formula; space group; case; method; remark; result
AlGeO5Y; Pbam; biaxially strained by +4.5% in the (010) plane; DFT (PBEsol); -; "E_strained − E_unstrained 39.78 meV/atom; average in-plane stress (σxx + σyy)/2 (tensile > 0) 12.21 GPa"
Cd2SnTe5Zn2; Cm; Cm ordering, 53% unlike pairs; WC; doubtful: it includes the strain energy of another functional's geometry; total energy with respect to the Imm2-ordered phase -3.867 meV/atom
CaCuZnGe2; I-4m2; -; hybrid DFT (HSE06); without LO-TO splitting; highest optical phonon frequency at Γ 258 cm-1
Ga8HfMn3; P3m1; at a pressure of 3 GPa; DFT (r2SCAN); -; "D(E) averaged from about 0.4 eV below to about 0.4 eV above EF 0.385 states/eV per atom; spin polarization near the Fermi level -8.60 %; maximum site-projected spin moment 3.900 μ_B"